PBE predicts that CrB-type SrSi [Cmcm] has a DOS near EF (about ±0.2 eV) of 0.379 states/eV per atom and a mean magnitude of the group velocity on the Fermi surface of 3.842 10⁵ m/s.
PBE gives the (11-20) facet of C1 Ga2 O1 [P3m1, trigonal] (d_slab = 5.0 Å) (remark: doubtful) a DOS near EF (about ±0.2 eV) of 0.176 states/eV per atom.
vdW-DF-C09 gives the (0001) facet of hcp Ni (d_slab = 4.0 Å) a DOS near EF (about ±0.2 eV) of 1.912 states/eV per atom, a spin polarisation in the vicinity of the Fermi level of -81.72 % and a maximum site-projected spin moment of 0.692 μ_B.
LDA predicts that a 2D sheet of Mo1 Se3 Y1 [P3m1, trigonal] (1L) has a DOS near EF (about ±0.2 eV) of 0.937 states/eV per atom and a maximum site-projected spin moment of 0.000 μ_B.
PBE predicts that the (001) facet of C54 TiSi2 (d_slab = 8.5 Å) has a DOS near EF (about ±0.2 eV) of 0.775 states/eV per atom.
LDA gives Li1 Sn1 [P2/m, monoclinic] a DOS near EF (about ±0.2 eV) of 0.290 states/eV per atom.
optB86b-vdW predicts that the (111) surface of L12 TiZn3 [Pm-3m] (4.5 Å film) (remark: doubtful) has a DOS near EF (about ±0.2 eV) of 0.670 states/eV per atom.
LDA gives a sheet of 3R-NbS2 [R3m] (3 layers) a DOS near EF (about ±0.2 eV) of 0.846 states/eV per atom.
revPBE+D3(BJ) gives Ga1 In1 P1 Sb1 [P3m1, trigonal] a DOS near EF (about ±0.2 eV) of 0.156 states/eV per atom and a mean magnitude of the group velocity on the Fermi surface of 3.363 10⁵ m/s.
LDA predicts that a sheet of PdTaNbS6 [Cm] (1 layer) has a DOS near EF (about ±0.2 eV) of 0.152 states/eV per atom.
revPBE gives the (001) facet of Au1 In2 Sn2 [C2/m, monoclinic] (d_slab = 19.1 Å) a DOS near EF (about ±0.2 eV) of 0.493 states/eV per atom.
PBE gives the (110) facet of B4 Ru1 Zn1 [Pmm2, orthorhombic] (d_slab = 4.9 Å) a DOS near EF (about ±0.2 eV) of 0.273 states/eV per atom.
RPBE predicts that the (11-20) facet of Au1 Sb1 Te2 [R3m, rhombohedral] (d_slab = 8.3 Å) has a DOS near EF (about ±0.2 eV) of 0.577 states/eV per atom.
PW91 gives α-WSi2 a DOS near EF (about ±0.2 eV) of 0.090 states/eV per atom.
PBE gives the (100) facet of C5 Ta2 Zr3 [R-3m, rhombohedral] (d_slab = 8.4 Å) a DOS near EF (about ±0.2 eV) of 0.530 states/eV per atom.
LDA gives the (110) facet of ordered Ta0.25Nb0.75 [Fm-3m, cubic] (d_slab = 11.7 Å) a DOS near EF (about ±0.2 eV) of 1.444 states/eV per atom.
PBE predicts that the (001) facet of Ge1 Ni2 [Pnma, orthorhombic] (d_slab = 3.6 Å) (remark: doubtful) has a DOS near EF (about ±0.2 eV) of 0.671 states/eV per atom.
r2SCAN predicts that the (100) facet of As1 Fe1 Li1 [P4/nmm, tetragonal] (d_slab = 7.6 Å) has a DOS near EF (about ±0.2 eV) of 0.452 states/eV per atom, a spin polarisation in the vicinity of the Fermi level of 22.15 % and a maximum site-projected spin moment of 2.523 μ_B.
r2SCAN gives the (100) facet of Ge1 Si1 Ti1 [Fdd2, orthorhombic] (d_slab = 4.9 Å) a DOS near EF (about ±0.2 eV) of 0.456 states/eV per atom.
PBEsol gives the (100) facet of Cu2 I1 N1 [C2, monoclinic] (d_slab = 7.0 Å) a DOS near EF (about ±0.2 eV) of 0.507 states/eV per atom.
PW91 predicts that the (111) facet of L12 Ni3Fe [Pm-3m, cubic] (d_slab = 6.0 Å) has a DOS near EF (about ±0.2 eV) of 0.961 states/eV per atom and a maximum site-projected spin moment of 2.912 μ_B.
PBE gives the (110) surface of Ru2GeSi [P4/mmm] (4.2 Å film) a DOS near EF (about ±0.2 eV) of 0.847 states/eV per atom.
PBE predicts that the (110) facet of alpha-ThSi2-type SrSi2 (d_slab = 7.9 Å) has a DOS near EF (about ±0.2 eV) of 0.488 states/eV per atom.
LDA gives the (100) facet of Ir3 Ni2 [C2/m, monoclinic] (d_slab = 3.8 Å) a DOS near EF (about ±0.2 eV) of 1.806 states/eV per atom.